beta-dinickel diphosphate(0 1 0) slab, outermost layer Ni, subsurface 2 O, from the bulk band edges
functional: r2SCAN+U
ionisation energy: 7.20 eV

orthorhombic BaCuScSeS$_2$(1 0 0) slab [Cmcm, #63], outermost layer BaCuScSeS$_2$, subsurface BaCuScSeS$_2$, from the bulk band edges
functional: HSE06
ionisation energy: 4.33 eV

cubic Sr(NO$_3$)$_2$ (strontium dinitrate) [Pa$\bar{3}$, #205], (1 1 0) face, outermost layer half a plane of O, subsurface NO$_2$, from the bulk band edges
functional: HSE06
ionisation energy: 9.17 eV

Ti3Pt4Bi2Sb2 [I-42m], (110) surface, ending in TiPt2Sb2 over Pt, from the bulk band edges
functional: HSE06
ionisation energy: 4.85 eV

cubic ordered GaSb$_{0.75}$As$_{0.25}$(1 0 0) slab [P$\bar{4}$3m, #215], outermost layer half a plane of Sb, subsurface 2 Ga, from the bulk band edges
functional: HSE06
ionisation energy: 4.92 eV

orthorhombic Sr$_2$ZnO$_3$(1 0 0) slab [Pnma, #62], outermost layer O, subsurface Sr, from the bulk band edges
functional: HSE06
ionisation energy: 5.64 eV

triclinic ZnAl$_2$Se$_3$S(0 0 1) slab [P1, #1], outermost layer half a plane of Al, subsurface 2 Se, from the bulk band edges
functional: r²SCAN
ionisation energy: 6.58 eV

Zr3SnO8 [P-43m], (211) surface, ending in O (out of ZrSnO2) over O, half a plane of O and 2 Zr, from the bulk band edges
functional: HSE06
ionisation energy: 8.66 eV

ScInW2O8 [P-3m1], (0001) surface, ending in half a plane of In over O, from the bulk band edges
functional: HSE06
ionisation energy: 7.63 eV

monoclinic SrCaYRuO$_6$(0 1 0) slab [Pc, #7], outermost layer O, subsurface O and Sr, from the bulk band edges
functional: HSE06
ionisation energy: 6.37 eV

tetragonal Nb$_2$RuPtSn$_2$(1 0 1) slab [I$\bar{4}$2d, #122], outermost layer Pt, subsurface NbSn and Ru, from the bulk band edges
functional: HSE06
ionisation energy: 4.94 eV

tetragonal Cu$_2$BeGeTe$_4$(0 0 1) slab [I$\bar{4}$, #82], outermost layer half a plane of CuGe, subsurface 2 Te, from the bulk band edges
functional: r2SCAN+rVV10
ionisation energy: 4.65 eV

defect chalcopyrite CdGa2Se4 [I-4], (102) surface, ending in Se over CdGa2Se3, from the bulk band edges
functional: r2SCAN+rVV10
ionisation energy: 6.40 eV

Sr2YAlS5 [Cmc21], (100) surface, ending in Sr2YAlS5 over Sr2YAlS5, from the bulk band edges
functional: HSE06
ionisation energy: 5.78 eV

triclinic C$_{16}$H$_{20}$CoN$_{14}$S$_2$(0 1 0) slab [P$\bar{1}$, #2], outermost layer H (out of 3 H), subsurface 2 H (out of H$_2$N$_2$), C (out of CH), C, H (out of CH), 2 N (out of H$_2$N$_2$), 2 H (out of 3 H) and CHN, from the bulk band edges
functional: r2SCAN+rVV10
ionisation energy: 4.04 eV

monoclinic Ca$_4$SiN$_4$(1 0 $\bar{1}$) slab [P2$_1$/c, #14], outermost layer Si, subsurface N, from the bulk band edges
functional: r²SCAN
ionisation energy: 3.97 eV